We ran MVS on the (110) facet of MgFeIr<sub>2</sub> [Fm-3m, #225] (slab thickness = 8.5 Å) and found that its magnetic moment is 1.0 μB/atom. We ran DFT (LDA) on a neutral vacant tellurium site (site 1 of 4) in Cd<sub>7</sub>SSe<sub>2</sub>Te<sub>4</sub> [Cm, #8] (supercell of 28 atoms) and found that its calculated widest gap near the Fermi level is 0.762 eV and its calculated gap between filled and empty levels is 0.762 eV. When the (10-11) facet of BaCa<sub>2</sub>P<sub>2</sub> [P-3m1, #164] (slab thickness = 10.8 Å) is calculated with DFT-PBEsol, the surface energy is 0.5 J/m2. We ran DFT-r2SCAN on the (001) surface of Pd8Cu2In [C2/m] (11.8 Å film) and found that its work function is 4.7 eV. When substitutional silicon on the aluminum site in chromium aluminium carbide [R-3m, #166] (substituted fraction x = 1/7) is calculated with DFT-PBEsol, the lattice constant a is 2.802 Å, the lattice constant c is 19.15 Å, the mean distance from the doped site to its 12 nearest neighbours is 2.719 Å and the change in volume per atom is -1.052 %. When the (10-10) facet of CrPdAs [P-62m, #189] (slab thickness = 5.6 Å) is calculated with DFT-PBEsol, the work function is 4.6 eV. We ran DFT-HSE06 on substitutional hafnium on the yttrium site (site 2 of 2) in Y<sub>3</sub>Zn<sub>2</sub>Ga<sub>4</sub> [C2/m, #12] (substituted fraction x = 1/9) and found that its substitution energy is 0.9 eV. We ran DFT-PBEsol on Y<sub>3</sub>AuZn<sub>2</sub>Al<sub>3</sub> [P-62m, #189] and found that its formation energy is -0.6 eV/atom. When CdZn<sub>3</sub>S<sub>3</sub>Se [Amm2, #38] is calculated with DFT-r2SCAN, the lattice constant a is 3.918 Å, the lattice constant b is 7.934 Å and the lattice constant c is 11.18 Å. We ran WC on a neutral vacant gallium site in In<sub>2</sub>GaP<sub>3</sub> [Pmn2<sub>1</sub>, #31] (supercell of 24 atoms) and found that its calculated gap between filled and empty levels is 0.000 eV. When Au substituting for Zn in ilmenite-type ZnSnO3 [R-3] (1 in 8) is calculated with DFT-r2SCAN, the lattice constant a is 5.384 Å, the lattice constant c is 14.25 Å, the mean distance from the doped site to its 6 nearest neighbours is 2.309 Å and the change in volume per atom is 2.579 %. We ran DFT-PBEsol on PtAg3Zn4 [P4/mmm] (remark: without LO-TO splitting) and found that its highest zone-center phonon is 198 cm-1. We ran DFT-PBEsol on a neutral Ta vacancy in ZrTa2Ir9 [P4/mmm] (24-atom cell, from the pure elements) and found that its formation energy is 5.8 eV. We ran N12 on the (100) facet of Co<sub>3</sub>PtNi<sub>2</sub> [C2/m, #12] (slab thickness = 11.4 Å) and found that its magnetic moment is 1.1 μB/atom. We ran DFT-HSE06 on the (010) facet of Cd<sub>2</sub>Hg<sub>2</sub>ZnS<sub>5</sub> [Cm, #8] (slab thickness = 6.1 Å) and found that its calculated band gap is 2.3 eV. We ran DFT-r2SCAN on the (001) surface of LaAlGe2 [Cmcm] (9.4 Å film) and found that its surface energy is 0.5 J/m2.